formula	space group	method	remark	bulk modulus [GPa]
ZrPtNiCu	Pmmm	DFT-PBEsol	-	189
AuMnS2	R-3m	SevenNet-l3i5 (machine-learned potential)	-	107
Ti2TaNbGe4As4	I4mm	DFT-HSE06	-	145
W4Rh	R-3m	MACE-MPA-0 (machine-learned potential)	-	261
Ti2ZnSn	I-4m2	DFT-PBEsol	-	116
Ba2AgGa	R3m	DFT-PBEsol	-	14
FeCuS	P4/nmm	DFT-PBEsol	doubtful	73
FrAgO2	Cmcm	DFT-PBEsol	-	29
HfZr3Nb2N6	P-6m2	PET-MAD-S 1.6 (machine-learned potential)	-	242
Na2BaO2	P-3m1	BEEF-vdW	-	55
Ge3Si2C	I-4m2	PET-OMAD-S (machine-learned potential)	-	97
ordered In0.4Al0.6P	R-3m	MACE-MPA-0 (machine-learned potential)	-	99
WRh2	Cmcm	DFT-PBEsol	-	319
Y3Fe2Mg	P4/mmm	DFT-HSE06	doubtful: it relaxed to a cell whose proportions differ from the given one's by over 8%	51
NbVSi	P4/nmm	DFT-PBEsol	-	206
ordered Hf0.75Zr0.25N	Pmm2	DFT-PBEsol	-	275
Sr2HfAlO6	Fm-3m	DFT-PBEsol	-	165
ordered InAl0.5Ga0.5O3	Cm	HSE06+D3(BJ)	-	80
Cs3KLi2P2	Pm	DFT-PBEsol	-	16
NaBaAgSnTe3S	P1	DFT-PBEsol	-	25
BaSr2BPO3	P63mc	DFT-PBEsol	-	54
ScHfZnSn	P4mm	DFT-PBEsol	-	92
Ta3V3N4	P4mm	PET-OMat-S (machine-learned potential)	-	292
MgHgZnSe3	Pmm2	PET-OMat-S (machine-learned potential)	-	47